First-principles data

When spherocobaltite (cobalt(II) carbonate) is calculated with revPBE (remark: in its own antiferromagnetic order), the magnetic moment per atom is 0.00 μB per atom. We ran B3LYP on Heusler InTiNi2 and found that its magnetic moment per atom is 0.17 μB per atom.